DFT results

SSe7Zn8 (F-43m, cubic), (1 1 0)-oriented surface, outermost layer Zn4Se4, subsurface Zn4Se3S, from the bulk band edges
functional: HSE06
E_vac − E_VBM: 6.3 eV

zinc-blende AsGa (F-43m, cubic), vacancy-sulfur pair (Vac_As–S_As)
functional: r2SCAN
remark: the host may rearrange around S_As–v_As(0); S_As–v_As can rearrange into a lower defect; v_As can rearrange into a lower defect
binding energy E_b (S_As (q = +1) + Vac_As (q = -1) -> (S_As–Vac_As) (q = 0), positive means attraction): 0.56 eV

BaF8Sb2 (C2/m, monoclinic), (1 0 0)-oriented surface, outermost layer F, subsurface Sb, from the bulk band edges
functional: r2SCAN+rVV10
E_vac − E_VBM: 7.7 eV

Cu2CdSnSe2S2 (C2), Sn vacancy
functional: r2SCAN with HSE06 band edges
remark: further charges may be stable
unpaired electron count at charge +2: 0.00
unpaired electron count at charge +1: 1
unpaired electron count at charge 0: 0.00
unpaired electron count at charge -2: 0.00

monoclinic Ga2O3, germanium-calcium pair (Ge_Ga–Ca_Ga)
functional: PBE0
binding energy E_b (Ca_Ga (q = 0) + Ge_Ga (q = +1) -> (Ca_Ga–Ge_Ga) (q = +1), positive means attraction): 0.23 eV
binding energy E_b (Ca_Ga (q = -1) + Ge_Ga (q = +1) -> (Ca_Ga–Ge_Ga) (q = 0), positive means attraction): 0.50 eV

AuSmSn (P6_3mc, hexagonal), (10-12)-oriented surface, outermost layer a half-occupied layer of Au, subsurface Sn
functional: r2SCAN
work function φ: 3.5 eV

Ba3Pd (Cmcm, orthorhombic)
functional: r2SCAN+rVV10
formation energy: -0.3 eV per atom

HfO2 (Pca21), Mg on Hf's site next to Si on Hf's site
functional: r2SCAN
remark: the host may rearrange around Mg_Hf–Si_Hf(0)
(-2/0) transition level above the valence band: 0.92 eV

Ag2Se3Sn (Imm2, orthorhombic), nitrogen substituting for selenium, site 2b at 0 0.5 0.27, in the growth that favours it most
functional: r2SCAN+rVV10 with HSE06 band edges
defect formation energy ΔH_D,q (q = 0, E_F = E_V): 3.22 eV
defect formation energy ΔH_D,q (q = -1, E_F = E_V): 3.30 eV

Br2CdH2O2Yb (P3m1, trigonal)
functional: r2SCAN+rVV10
E_exf: 36.7 meV/Å^2
E_exf: 59 meV atom⁻¹
monolayer density of states at the Fermi level: 0.69 per eV per atom
ΔV_vac across the monolayer: 2.36 eV
monolayer total magnetic moment: 0.33 μB per formula unit

NaCl-type NpP, (1 0 0)-oriented surface, outermost layer NpP, subsurface NpP
functional: r2SCAN
direction-averaged surface stress (tensile positive): 0.8 N/m

Cd3MgTe4 (I-42m, tetragonal)
functional: r2SCAN+rVV10 with HSE06 band edges
p-type doping limit above the VBM: 0.02 eV
depth of the n-type pinning level below E_C: -0.07 eV